Q: What does HSE06 hybrid DFT give for PdAuAgIn2 [P3m1]?
A: The energy of formation is -0.28 eV/atom.

Task: estimate the MACE-MPA-0 (machine-learned potential) result for CaInO2Cl [C2/m].
Answer: lowest optical phonon at the zone centre (negative if imaginary) 80.54 cm⁻¹

Task: estimate the vdW-DF-cx result for KRbLi2Cd2O4 [Cm].
Answer: mean electron mass 0.28 m_e

Q: What does HSE06 hybrid DFT give for BeZn3Te4 [P-43m] (remark: doubtful: it includes the strain energy of another functional's geometry)?
A: The energy of mixing from ZnTe and BeTe in the F-43m structure is 15.02 meV/atom.